First-principles data

crystal, functional, ΔE(doublet − quartet) [kJ mol⁻¹]
gaseous Ru(CH3)2F3, ωB97M-V//ωB97X-D3(BJ), 24.4